DFT results

Mg1 P2 Rh2 (I4/mmm) was studied in r2SCAN, where its EFG Vzz (Mg) equals -0.27 ×10²¹ V/m², its EFG asymmetry parameter η at the Mg site equals 0.00, its absolute value of eQV_zz/h at the magnesium nucleus equals 1.31 MHz, its highest NQR transition frequency for Mg equals 0.392 MHz, its EFG Vzz (Rh) equals -1.33 ×10²¹ V/m² and its EFG asymmetry parameter η at the Rh site equals 0.00.

Within r2SCAN+rVV10, Al2 As3 Rb3 (P2_1/m) is found to have an EFG Vzz (Al) of -1.79 ×10²¹ V/m², an EFG asymmetry parameter η at the Al site of 0.63, an absolute value of eQV_zz/h at the aluminum nucleus of 6.36 MHz and a highest NQR transition frequency for Al of 1.79 MHz.